Calculations on tetragonal intermetallic Ti₄CrMoNi₂ (P4/mmm) with LDA yield a calculated E_gap of 0.00 eV. With HSE06, we obtain for HfTiN2H2 (P4mm) a calculated E_gap of 0.00 eV. Calculations on hexagonal intermetallic Lu₃NiGa₂Al₃ (P-62m) (lattice parameters set to Sc₃NiGa₂Al₃ values) with r2SCAN yield a calculated E_gap of 0.00 eV. With rev-vdW-DF2, we obtain for HfSn3S6Te2 (P3m1) a calculated E_gap of 0.00 eV. With HSE12s, we obtain for orthorhombic intermetallic MnFe₄Pt₃Pd₄ (Pmmm) (remark: not the ground state) a calculated E_gap of 0.00 eV. With HSE06, we obtain for orthorhombic intermetallic Mo₂IrAg₂Pt₃ (Pmm2) (uniaxial strain ∥ [001]: -3%, transverse dimensions constant) a calculated E_gap of 0.00 eV. Calculations on hexagonal intermetallic Sr₂Zn₃Al (P-6m2) with WC yield a calculated E_gap of 0.00 eV. With PBEsol, we obtain for hexagonal intermetallic CoNi₅ (P-62m) ((0001) plane strained biaxially by +2%) a calculated E_gap of 0.00 eV. With N12-SX, we obtain for a free-standing 2D crystal of Ge₂SeTe (+1.5% equibiaxial in-plane strain) (remark: doubtful: it relaxed to a cell whose proportions differ from the given one's by over 8%) a calculated E_gap of 1.42 eV. Calculations on trigonal InS₃Sb (P3m1) with N12-SX yield a calculated E_gap of 1.41 eV. Calculations on rhombohedral intermetallic V₄Cr (R-3m) (-3% [0001] uniaxial strain) with HSE06 yield a calculated E_gap of 0.00 eV. Calculations on orthorhombic intermetallic Fe₇Pt (Pmmm) with r2SCAN yield a calculated E_gap of 0.00 eV.